- substitutional S on one Si site 4.4 Å below the Si-terminated (112) surface of tetragonal WSi2: rev-vdW-DF2 height of S above the clean surface's top atoms -4.42 Å, displacement of S from the lattice site 0.05 Å, distance from S to the nearest W 2.47 Å, distance from S to the nearest Si 2.66 Å, Bader charge of S -0.83 e, largest displacement of a host atom 0.15 Å
- transformation of Si(NH2)3(N(SiH3)2) into SiCl(NH2)3 and SiH3(NHSiH3) by reaction with HCl under aqueous conditions, undissociated species, c = 1 mol/L, pure H2O as implicit solvent only: r²SCAN-D4/SMD//B3LYP-D4 (remark: checked against only a few measurements) Gibbs energy of reaction at 25 °C -48.2 kJ/mol
- β-Si3N4(0001) with 6.0 NH2/nm² and 6.0 NH/nm², band of the antisymmetric N-H stretch of NH2 bonded to Mo (one mode per cell) at the reacting site after the step N-MoCl4* + NH3 → N-MoCl3(NH2)* + HCl (earlier: MoCl5 binds at N-H and loses Cl as HCl; one surface proton had also moved), supercell cross-section 1.5 nm²: r²SCAN+rVV10 (remark: the product may have lower forms) mean length of the stretching bonds 1.013 Å, Cartesian force constant between the bond's two atoms (along the bond) 41.4 eV/Å²
- gas-phase reaction Ca(OEt)2 → Ca(OH)(OEt) + C2H4: CCSD(T)//PBE0-D3(BJ) (remark: not checked against measurements) activation enthalpy at 298 K (one step) 263.9 kJ/mol
- gas-phase dissociative ionization e⁻ + MoCl2(NCMe) → MoCl2⁺ + MeCN + 2 e⁻, NCMe: acetonitrile: r²SCAN-D4//ωB97X-D3(BJ) (remark: not checked against measurements) thermochemical threshold energy at 0 K 10.44 eV
- gas-phase reaction BCl(OiPr)2 → BCl(OiPr) + OiPr: ωB97M-V//PBE0-D3(BJ) (remark: not checked against measurements) bond dissociation enthalpy at 298 K 571.0 kJ/mol, Gibbs energy of reaction at 298 K and 1 bar 511 kJ/mol, Gibbs energy of reaction at 500 K and 1 bar 468 kJ/mol, Gibbs energy of reaction at 700 K and 1 bar 426 kJ/mol
- the aqueous cleavage of the In-O bond of In(OH)2(H2O)-OZn(OH)(H2O)2 (a cluster model of an oxide of In, Ga, Zn or Sn, such as IGZO or ITO) by H3PO4, 3 further explicit waters, etchant at 1 mol/L, an alternative to the lowest path found, a path on which the metal first binds the new group: PBE0-D3(BJ)/SMD//B3LYP-D4 (remark: this method missed its lab check; the vibrations don't confirm a saddle; the metal has fewer neighbors than in many solids, so may react far more easily than its film; the metal may hold too few waters; ωB97M-V's barriers on metals are below measured ones; forms with a further bridge, which can be much lower, were left out) Gibbs energy barrier at 25 °C (largest rise from the reactants or any minimum reached first) 24.3 kJ/mol
- bond scission of adsorbed CH2CHCCH2 that gives CH2CCHCH* and H* on rhodium (111): rev-vdW-DF2 C-H distance in the transition state (breaking bond) 1.58 Å, magnitude of the transition state's imaginary frequency (rigid slab) 792 cm-1, net Bader charge on the adsorbate in the transition state -0.37 e, zero-point correction to the forward barrier -0.14 eV
- methylated silica glass (SiCOH) with three Si atoms for every two methyl groups (simulation cell Si27C18O45H54), reaction Si-O + H2S → Si-SH + H-O of one molecule with one Si-O bond, attack at the Si of one SiO3C1 unit, 1.62 Å bond taken as typical, leaving O shared by 2 Si with a bridging angle of 150°: r²SCAN+rVV10 (remark: the glass is a bond-switching model; rough, as the saddle's unstable mode wasn't resolved) zero-point correction to the transition-state energy (relative to the free gas and the empty glass) 0.12 eV
- amorphous In-Ga-Zn oxide (In:Ga:Zn = 1:1:2), Ga atom (neighbours O at 1.84, 1.87, 1.88 and 1.92 Å; H at 1.96 Å; nearest metal Ga at 2.80 Å; 1.96 Å from the defect) at interstitial H (charge 0; as H on metal; nearest metals Zn at 1.7 Å, Ga at 2.0 Å, Zn at 2.3 Å, Ga at 2.5 Å and Ga at 3.4 Å): LAK on r²SCAN geometries (remark: a learned potential made the glass; the structure isn't a minimum in HSE06; the isotropic part lacks core polarization; this form is never the stable one in HSE06) isotropic ⁶⁹Ga hyperfine coupling -134 MHz, principal ⁶⁹Ga hyperfine value (smallest in size) -121 MHz, principal ⁶⁹Ga hyperfine value (middle in size) -137 MHz, principal ⁶⁹Ga hyperfine value (largest in size) -144 MHz
- clean (100)-oriented TiN surface, reaction SiMe2(NMe2)2 → SiMe2(NMe2)* + NMe2* (SiMe2(NMe2)2 = bis(dimethylamino)dimethylsilane), simulation cell cross-section 1.16 nm²: r²SCAN+rVV10 (remark: this method missed its lab check on barriers) activation barrier (from the adsorbed state) 0.98 eV, transition-state energy (relative to the separated reactants) -0.45 eV
- Σ13 (31-40)[0001] symmetric tilt grain boundary in hcp Ti: r²SCAN + Landauer transport (remark: this method missed its lab check; a lower structure may exist) specific resistance of one spin channel alone (spin up) 6.14 fΩ m², specific resistance of one spin channel alone (spin down) 6.16 fΩ m²
- reaction NH2* + O* → NH* + OH* on the Mo(110) surface: RPBE//rev-vdW-DF2 (remark: not checked against measurements) reaction energy (each species adsorbed separately) 0.29 eV
- TiSi [Pnma], interstitial C, another low site, C next to 4 Ti and 2 Si, 1.78 Å from the nearest ideal Ti site: RPBE on rescaled r²SCAN geometries (remark: not checked against measurements) relative energy (above r2SCAN's most stable site, which has C next to 2 Si and 4 Ti; without zero-point energy) -0.04 eV
- single Ne atom on a pristine freestanding 1H-MoS2 monolayer: rev-vdW-DF2 on r²SCAN+rVV10 geometries (remark: r2SCAN+rVV10 missed its lab check on the few such cases measured) adsorption energy (in its physisorption well, negative if bound) -0.037 eV, energy relative to the free gas (in its well within the opening) 8.05 eV
- InGaZnO4 (IGZO) [P2/m, No. 10], interstitial nitrogen atom, Ga and Zn ordered in rows, charge +2, spin 1/2, about Cs symmetry, nucleus: In with 6 O at 2.11 to 2.23 Å, 4.46 Å from the atom with the most spin, mean of 2 alike: DD-PBE0 on HSE06 geometries net spin on the atom (in its Voronoi cell) 0.000 electrons
- gas-phase dissociation ZnMe(OMe)⁺ → Zn(OMe) + CH3⁺: ωB97M-V//ωB97X-D3(BJ) (remark: not checked against measurements) dissociation energy at 0 K 3.93 eV
- gas-phase ion-pair formation e⁻ + YCl2(NHMe) → YCl2⁻ + NHMe⁺ (rearranged) + e⁻: r²SCAN-D4//ωB97X-D3(BJ) (remark: not checked against measurements) thermochemical threshold energy at 0 K 8.84 eV
- c-silicon, defect pair of substitutional boron and substitutional platinum, charge 0, spin 1/2, about C3v symmetry, nucleus: Si with 1 B at 2.07 Å and 3 Si at 2.38 to 2.40 Å, 2.07 Å from the atom with the most spin, mean of 3 alike: DD-PBE0 on HSE06 geometries net spin on the atom (in its Voronoi cell) 0.015 electrons
- the gas-phase reaction Zn(Me-amd)2 → Zn(Me-amd) + Me-amd, Me-amd: N,N'-dimethylacetamidinato: a collision-limit estimate on CCSD(T)//PBE0-D3(BJ) (remark: not checked against measurements; the program warned about an electronic state) log10 of an upper bound on the high-pressure rate constant in s⁻¹ (200 °C) -23.8, log10 of an upper bound on the high-pressure rate constant in s⁻¹ (300 °C) -16.1, log10 of an upper bound on the high-pressure rate constant in s⁻¹ (400 °C) -10.7
- monolayer SnS2 on monolayer GaSe in antiparallel AbbA BaC stacking, stacking notation starts at the bottom, capitals mark anions, common in-plane lattice imposed on the layers: LDA (remark: not checked against measurements) interlayer spacing between the facing atomic planes 2.958 Å, electrostatic potential step (vacuum above minus below) -138.9 mV, interlayer shear mode of rigid layers 17.5 cm-1, interlayer breathing mode of rigid layers 31.2 cm-1
- Ir thermal ALD on Ir(111) with Ir(C2H4)2(acac) as precursor and NH3 as co-reactant, doses: 10 Pa for 2 s then 100 Pa for 10 s, with 5 s purges, acac: acetylacetonate: a mean-field microkinetic model on rev-vdW-DF2 (worse than guessing on published processes) (remark: this model missed its lab check; the model has no sink for the precursor's carbon, so any that stays limits growth; no growth of Ir, with solid C favoured; that may be false, as this functional puts deposition too far uphill; not yet steady) net Ir growth per cycle (100 °C) 0.00 atoms/nm²
- ZnS (zinc sulphide) [F-43m, No. 216], intrinsic SF on (111), 3% compressive strain normal to the plane, including the work done against the constant normal stress: LDA on r²SCAN geometries (remark: not checked against measurements) fault energy 27.0 mJ/m²
- α-cristobalite SiO2(101) surface with 2.4 OSi(CH3)3 and 2.4 OH groups per nm², surface O atom (bonded to H and Si, and to Al of the adsorbate; 3.4 Å below the adsorbate-free surface's top heavy atom) beside intact adsorbed AlEt3, surface coverage 0.61 nm⁻²: PBEsol ΔSCF on r²SCAN+rVV10 geometries (remark: its lab check passed, but had no case like this; one of several forms of this termination) core-level O 1s binding energy (from the vacuum level of the adsorbate-free surface, calibrated to one measured line) 538.70 eV, core-level O 1s binding-energy shift (relative to the substrate's own line) 1.48 eV